| Crystal | Case | Functional | Remark | IR intensity per cell from the dynamic dipole normal to the surface [km/mol] |
|---|---|---|---|---|
| adsorbate-free Si(100) with tilted dimers in a p(2×2) arrangement | band of the rock of CH3 bonded to N (the 2nd highest in wavenumber of 3 such; one mode per cell) at the reacting site after the step SiMe3(NMe2) → SiMe3* + NMe2*, 1.2 nm² cell | PBEsol | not checked against measurements; the product may have lower forms | 2.7 |
| α-cristobalite SiO2(101) with 4.9 single silanols per nm² | band of the antisymmetric N-C stretch of CH2 bonded to C and N (mixed with the rock of CH3 bonded to C; 3 modes per cell) at the reacting site after the step O-H* + Hf(NEt2)4 → O-Hf(NEt2)3* + HNEt2, 1.6 nm² cell | r²SCAN+rVV10 | not checked against measurements; the product may have lower forms | 42 |
| β-Si3N4(0001) with 6.0 NH2 and 6.0 NH per nm² | band of the N-C stretch of CH2 bonded to C and N (mixed with the rock of CH3 bonded to C; C-C stretch of CH3 bonded to C; one mode per cell) at the reacting site after the step N-Hf(NH2)(NEtMe)2* + NH3 → N-Hf(NH2)2(NEtMe)* + HNEtMe (earlier: Hf(NEtMe)4 binds at N-H and loses NEtMe as HNEtMe, then NH3 replaces the grafted group's NEtMe with NH2, releasing HNEtMe), 1.5 nm² cell | r²SCAN+rVV10 | not checked against measurements; the product may have lower forms | 0.2 |